Calculations on manganese selenide (MnSe) in I-4m2, no. 119 ((110)-plane biaxial strain: -1%) with DFT-LDA yield a magnetic moment per atom of 0.0 Bohr magnetons per atom.
Calculations on a two-dimensional crystal of CoBi2Te4 with LDA (VWN) yield a magnetic moment per atom of 0.1 Bohr magnetons per atom.
With RPBE, we obtain for CuPF4 in Cmmm (at 12 GPa) a magnetic moment per atom of 0.0 Bohr magnetons per atom.
Calculations on IrCo2Ni in P3m1, no. 156 with GGA-PBE yield a magnetic moment per atom of 1.1 Bohr magnetons per atom.
With PBE+U, we obtain for EuCoGe in Pnma, no. 62 a magnetic moment per atom of 2.3 Bohr magnetons per atom.
With SCAN, we obtain for BaSrRu2O6 in Imm2, no. 44 a magnetic moment per atom of 0.4 Bohr magnetons per atom.
Calculations on CaNiSi2O6 in C2/c, no. 15 (under uniaxial strain of +2% in the [001] direction) with r²SCAN yield a magnetic moment per atom of 0.2 Bohr magnetons per atom.
When unstrained CoPd (Fm-3m) is measured, the saturation moment per atom is 1.16 μB (extrapolated to 0 K and infinite field, magnetic induction). Calculations on L10 CoPd (+2% equibiaxial strain in (001), other strain components zero) with vdW-DF yield a magnetic moment per atom of 1.1 Bohr magnetons per atom.
With GGA-PBE, we obtain for Cd2TiMnO6 in P4/mmm, no. 123 a magnetic moment per atom of 0.3 Bohr magnetons per atom.
With GGA-PBEsol, we obtain for MnZnSe2 in P3m1, no. 156 ((11-20)-plane biaxial strain: -2.4%) a magnetic moment per atom of 1.2 Bohr magnetons per atom.
Calculations on Cr2CN in R-3m, no. 166 (ferromagnetic) with GGA-PBE yield a magnetic moment per atom of 0.9 Bohr magnetons per atom.
Calculations on Li3Mn8O16 in P-4m2 with PBE+U yield a magnetic moment per atom of 1.0 Bohr magnetons per atom.
Calculations on CrNaO2 in R-3m (at 10 GPa) with GGA-PBEsol yield a magnetic moment per atom of 0.7 Bohr magnetons per atom.
Calculations on manganese distannide (MnSn2) in I4/mcm, no. 140 with revTPSS yield a magnetic moment per atom of 0.7 Bohr magnetons per atom.
With GGA-PBE, we obtain for B2 MgDy a magnetic moment per atom of 2.8 Bohr magnetons per atom.
Calculations on Cr11MnP6 in Imm2, no. 44 with GGA-PBE yield a magnetic moment per atom of 0.2 Bohr magnetons per atom.
With r²SCAN, we obtain for Li2VOF4 in Cmcm a magnetic moment per atom of 0.1 Bohr magnetons per atom.
Calculations on RhCu in Pm-3m with RPBE yield a magnetic moment per atom of 0.5 Bohr magnetons per atom.
With GGA-PBE, we obtain for Mn7FeNi8 in Fmmm (+0.5% uniaxial strain along [100]) a magnetic moment per atom of 2.2 Bohr magnetons per atom.
With GGA-PBE, we obtain for CoPd2Ni in P4/mmm a magnetic moment per atom of 0.8 Bohr magnetons per atom.
With GGA-PBE, we obtain for WTiV2O8 in C2/m a magnetic moment per atom of 0.3 Bohr magnetons per atom.
Calculations on Ba2CeMoS6 in P4/mmm with WC yield a magnetic moment per atom of 0.1 Bohr magnetons per atom.
Calculations on FePdNi2 in R3m, no. 160 with r²SCAN yield a magnetic moment per atom of 1.2 Bohr magnetons per atom.
Calculations on LiCo3O4 in Cmmm, no. 65 (under an applied pressure of 20 GPa) with GGA-PBE yield a magnetic moment per atom of 0.3 Bohr magnetons per atom.
Calculations on SrCaCo2O5 in Pmmm with WC yield a magnetic moment per atom of 0.6 Bohr magnetons per atom.
With GGA-PBEsol, we obtain for TiBiFe2O6 in R3, no. 146 ((0001)-plane biaxial strain: +3%) a magnetic moment per atom of 0.0 Bohr magnetons per atom.
With GGA-PBE, we obtain for Sr2TiMnO6 in P4/mmm, no. 123 (remark: not the ground state) a magnetic moment per atom of 0.3 Bohr magnetons per atom.
Calculations on HfCoSi in F-43m, no. 216 with DFT-LDA yield a magnetic moment per atom of 0.2 Bohr magnetons per atom.
With GGA-PBE, we obtain for W4VN5 in I4/m (at 3 GPa) a magnetic moment per atom of 0.2 Bohr magnetons per atom.
Calculations on RuAg in Cmmm (at 6 GPa) with GGA-PBE (remark: doubtful) yield a magnetic moment per atom of 0.2 Bohr magnetons per atom.
In experiments on Mn0.5Cr0.5O2 (alloy, orthorhombically distorted rutile, CaCl2 type, Pnnm), the saturation moment per atom is 0.107 μB. Calculations on CrMnO4 in Cmmm, no. 65 with GGA-PBEsol yield a magnetic moment per atom of 0.2 Bohr magnetons per atom.
Calculations on ScBi2FeO6 in R3 (+1% biaxial strain in the (0001) plane) with PBE0 yield a magnetic moment per atom of 0.5 Bohr magnetons per atom.